- C(CHCH₃)CH(O)CHCHCH ring adsorbed on Rh(100): RPBE//rev-vdW-DF2 (remark: the same calculation in rev-vdW-DF2 missed its lab check) E_f [CH₄(g)/H₂O(g)/H₂(g) reference] 8.58 eV
- the reaction CH3OH* → CH3O* + H* on Mo(321) precovered with 9.0 CO per nm², 1.11 nm² cell: harmonic transition-state theory on rev-vdW-DF2 (remark: this method missed its lab check on clean surfaces' barriers; the layer has a lower arrangement that the search missed; the layer rearranges into a higher form than its reference, and a lower one may exist; the search may have missed a lower arrangement of the layer) log10 of the forward rate coefficient in s⁻¹ at 200 °C 6.9, log10 of the forward rate coefficient in s⁻¹ at 300 °C 8.1, log10 of the forward rate coefficient in s⁻¹ at 400 °C 8.9
- SiCl₄* dissociation to SiCl₃* + Cl* on the (112) face of Si-terminated tetragonal MoSi₂ carrying 1.8 C₆H₆ per nm², supercell area of 1.65 nm²: RPBE//rev-vdW-DF2 (remark: the reactant is unbound in this method, so this means little) forward activation barrier from the adsorbed reactant 1.09 eV
- AlAs (F-43m) with Si on 3.12% of the As sites (6.8×10²⁰ cm⁻³), periodic array of neutral dopants, at the undoped r2SCAN lattice, no spin-orbit coupling: TASK on r2SCAN geometries (remark: not checked against measurements) EV − EF (undoped host with the same number of holes in jellium) 0.145 eV
- amorphous solid W₃₆Si₂₄C₄₀, melt-and-quench method: DFT-PBEsol (remark: some light atoms bonded to each other; a learned potential made the glass) density d 10.6 g/cm3
- surface Ti–CH₃CH(CH₃)O bond scission, Ti(CH₃CH(CH₃)O)3* → Ti(CH₃CH(CH₃)O)2* + CH₃CH(CH₃)O*, on Si/Ti-terminated Ti₅Si₃(0001): harmonic transition-state theory on optB88-vdW//rev-vdW-DF2 (remark: the same calculation in rev-vdW-DF2 missed its lab check on barriers; the program warned about an electronic state) log10 of the forward rate coefficient in s⁻¹ at 200 °C 6.9, log10 of the forward rate coefficient in s⁻¹ at 300 °C 8.0, log10 of the forward rate coefficient in s⁻¹ at 400 °C 8.8, log10 of the reverse rate constant in s⁻¹ at 300 °C, per site at unit coverages 2.2
- alpha-Al₂O₃, manganese-on-aluminum substitution, q = -1, S = 5/2, approximately C3 symmetry: DFT-HSE06 total net spin on aluminum atoms 0.03 electrons, total net spin on manganese atoms 4.57 electrons, total net spin on oxygen atoms 0.40 electrons
- zinc blende AsB, bismuth-on-boron substitution: DFT-r2SCAN unpaired-electron count n_unp at a net charge of +2 0.0, unpaired-electron count n_unp at a net charge of +1 1, unpaired-electron count n_unp at a net charge of 0 0.0, Bi site-projected magnetic moment inside the PAW augmentation sphere, defect charge +1 0.01 Bohr magnetons
- zinc blende GeSi (F-43m), scandium-on-silicon substitution: DFT-HSE06 (remark: this charge state isn't settled) distance between Sc and its nearest neighbor Ge in the 0 charge state 2.58 Å, scandium displacement from the lattice site in the 0 charge state 0.60 Å, distance between Sc and its nearest neighbor Ge in the -1 charge state 2.54 Å, scandium displacement from the lattice site in the -1 charge state 0.25 Å
- short-circuited capacitor of tetragonal P4mm PbZr₀.₅Ti₀.₅O₃(001) with Rh-terminated RhAl(001) electrodes, 16 cation planes thick, ending in (Zr,Ti)O2 below and PbO above, ordered alloy, CsCl-type RhAl strained to fit the film, abrupt single-domain model, polarized toward the top interface, planes counted from the interface that the polarization points away from: r2SCAN+rVV10 (remark: not checked against measurements; the electrode is strained by up to 5.2%) out-of-plane polar displacement of cations relative to anions in cation layer 13 0.35 Å, out-of-plane polar displacement of cations relative to anions in cation layer 14 0.45 Å, out-of-plane polar displacement of cations relative to anions in cation layer 15 0.36 Å, out-of-plane polar displacement of cations relative to anions in cation layer 16 0.44 Å
- SiH₃CH₃* → SiH₂CH₃* + H* on Si-terminated RhSi(011) (MnP type, b < a < c) with 10.1 F nm⁻² preadsorbed, supercell area of 1.58 nm²: rev-vdW-DF2 (remark: the layer has a lower arrangement that the search missed; the surface itself rearranges; counts from the reactant's rearranged layer; may include a further rebuilding of the surface; the barrier may be too low, as DFT didn't follow the whole path) Si-H bond length in the transition state (breaking bond) 1.83 Å, imaginary frequency of the transition state (magnitude, rigid slab) 38 1/cm, q_ads(TS), net Bader charge 0.28 e, zero-point energy correction to the forward activation energy -0.03 eV
- bixbyite In₂O₃, magnesium-on-indium substitution complexed with a nitrogen-on-oxygen substitution, charge +1, spin 1/2, on the In site with 6 O at a mean 2.19 Å, about C1 symmetry, nucleus: In with 5 O at 2.08 to 2.20 Å, 3.06 Å from the atom with the most spin: DD-PBE0 on HSE06 geometries (remark: the isotropic part lacks core polarization) isotropic part of the ¹¹⁵In hyperfine interaction -21.9 MHz, axial component of the ¹¹⁵In hyperfine tensor, (A∥ − a_iso)/2 1.35 MHz
- amorphous In-Ga-Zn oxide (In:Ga:Zn = 5:1:6), Zn atom (bonded to 4 O; 2.58 Å from the defect) at an O vacancy (charge +2; the missing O was bonded to 4 Zn; nearest metals Zn at 2.5 Å, Zn at 2.6 Å, Zn at 2.6 Å, Zn at 2.9 Å and Zn at 3.0 Å): LAK on r2SCAN geometries (remark: such values missed their lab check; a learned potential made the glass) QCC C_Q for Zn-67 34.4 MHz
- reaction IrCp(CO)2* → Ir(CO)2* + (Cp)* on Ir(111) precovered with 5.6 NH per nm², supercell area of 1.61 nm²: RPBE//rev-vdW-DF2 (remark: the layer has a lower arrangement that the search missed; the barrier may be too high, as the path starts above the reactants' lowest state; counts from the reactant's rearranged layer; the top may be too high, as its layer is in a higher form than the reactant's; the search may have missed a lower arrangement of the layer; no saddle was found on the path) apparent activation energy along the proposed path, relative to the reactant in the gas phase 2.02 eV
- hydroxylated monoclinic HfO2(001), with 7.6 bridging OH per nm², after adding 7.6 HF per nm², one impact of a neutral 25 eV Ar atom, normal incidence, impact parameters 1.80 Å to H (0.1 Å above the surface) and 0.96 Å to F (0.9 Å below), slab at 0 K, depth measured from the topmost host atom, positive inward: r2SCAN molecular dynamics (remark: one trajectory, not a mean) depth coordinate of the projectile at time 1.2 fs -2.49 Å, depth coordinate of the projectile at time 7.1 fs -1.84 Å, depth coordinate of the projectile at time 13 fs -1.19 Å, depth coordinate of the projectile at time 19 fs -0.57 Å, depth coordinate of the projectile at time 22.8 fs -0.24 Å, depth coordinate of the projectile at time 27.1 fs 0.06 Å
- diamond cubic Si (Fd-3m), substitutional selenium complexed with substitutional selenium, charge +1, spin 1/2, about D3d symmetry, nucleus: Si with 4 Si at 2.35 to 2.37 Å, 3.74 Å from the atom with the most spin, mean of 12 alike: DFT-HSE06 (remark: probably depends on the cell's size; sensitive to the k-mesh; the isotropic part lacks core polarization) ²⁹Si A-tensor principal component of least magnitude -11.0 MHz, ²⁹Si A-tensor principal component of second-largest magnitude -11.7 MHz, ²⁹Si HF tensor principal value Aii (largest in magnitude) -12.8 MHz
- single Au adatom at a square-microfacet (A-type) step on the Ag(111) surface: RPBE E_step − E_terrace (adatom at the lower step edge) -0.388 eV
- monolayer of MoS2, then modified (S replaced by 2 O: 11.5 per nm²), recoil ejection of MoO4 from the surface, kick along the outward normal to the group MoO4 as a whole with ligands that it shared with its neighbours, which has 2 Mo-O and 3 O-Mo bonds to the surface and whose Mo lies 1.85 Å below the highest atom, 1.40 nm² cell at 0 K, one trajectory after a recoil of 24.06 eV, the departing fragment being the kicked atoms with any ligands that hung on them, less any that have broken away: r2SCAN molecular dynamics sphere-integrated spin magnetization of the escaping fragment at 9.73 fs 0.00 Bohr magnetons, sphere-integrated spin magnetization of the escaping fragment at 20.14 fs 0.00 Bohr magnetons, sphere-integrated spin magnetization of the escaping fragment at 30.7 fs 0.00 Bohr magnetons, sphere-integrated spin magnetization of the escaping fragment at 42.78 fs 0.00 Bohr magnetons, sphere-integrated spin magnetization of the escaping fragment at 57.12 fs 0.00 Bohr magnetons, sphere-integrated spin magnetization of the escaping fragment at 69.76 fs 0.00 Bohr magnetons
- interstitial O near the interface of amorphous Al2O3 on amorphous SiO2, 5.6 Å into the amorphous SiO2 from interface 1, bonded to 1 O + 1 Si at charge +1, bonded to 2 Si at charge -2: DFT-r2SCAN (remark: one site in one model; not converged with the cell's size; the same calculation in HSE06 missed its lab check) disproportionation energy U_eff for 2 D^q → D^(q+1) + D^(q−1), q = -1 -0.62 eV
- B-O₅Ta₂, palladium-on-tantalum substitution: DD-RSH-CAM (remark: less sure for a partly filled d or f shell; a charge may not be stable; an unsure finite-size correction) (4-/5-) transition level above the valence band 5.42 eV, (4-/5-) transition level below the conduction band 0.23 eV
- (101) surface of α-cristobalite SiO₂ with a single-silanol density of 4.9 nm⁻², etch step (*O)3SiF + SF4(g) → (*O)2SiF2 + *OSF3 (SF4 breaking the Si-O back bond), cell area 1.63 nm²: RPBE//r2SCAN+rVV10 (remark: not checked against measurements) energy of reaction from isolated reactants to product at the most favorable site sampled 1.38 eV
- the gas-phase dissociative ionization e⁻ + NbF5(PH3) → NbF4(PH3) + F⁺ + 2 e⁻: CCSD(T)//ωB97X-D3(BJ) (remark: not checked against measurements) thermochemical threshold at 0 K 22.69 eV
- Cl-adsorbed Pd(111) (θ = 5.1 Cl/nm², initially adsorbate-free surface), reaction 1/2 Cl2(g) → Cl(surface), 0.79 nm² supercell: r2SCAN+rVV10 (remark: this method missed its lab check; its electronic state is in doubt; r2SCAN+rVV10's magnetism here may be an artefact) mean ΔE_rxn from zero up to this coverage -2.06 eV, average reaction energy from 3.8 per nm² to this coverage -1.91 eV
- Al₂Pt (Fm-3m), free-standing (110) nanofilm (thickness 1.25 nm), 6 atomic layers thick, [1-10] transport direction, T = 300 K: PBEsol on rescaled r2SCAN geometries (remark: not checked against measurements) ballistic conductance per unit width for a Fermi level shift of -0.2 eV 10.1 G₀/nm, ballistic conductance per unit width for a Fermi level shift of -0.1 eV 10.1 G₀/nm, ballistic conductance per unit width for a Fermi level shift of +0.1 eV 10.5 G₀/nm, ballistic conductance per unit width for a Fermi level shift of +0.2 eV 10.9 G₀/nm